Compound; Symmetry; Theory; Bandgap difference (lowest direct − fundamental, DD-r2SCANH) [eV]
CsRu(CN)₃; #217; DD-r2SCANH with spin-orbit coupling; 0.00
Zn15In2P12; F222; DD-r2SCANH with spin-orbit coupling; 0.00